DFT results

Formula & Symmetry & Method & Result \\
\hline
Sr15CaNb8O24N8 & Cm & G0W0 with spin-orbit coupling & theoretical energy band gap 1.77 eV \\
chalcopyrite zinc germanium phosphide & - & the study of doping limits (r2SCAN, against HSE06's band edges) & depth of the n-type pinning level below the bottom of the conduction band 0.23 eV; p-type doping limit relative to the valence band maximum -0.15 eV; lesser of the p-type doping limit above E$_V$ and the n-type doping limit below E$_C$ -0.15 eV \\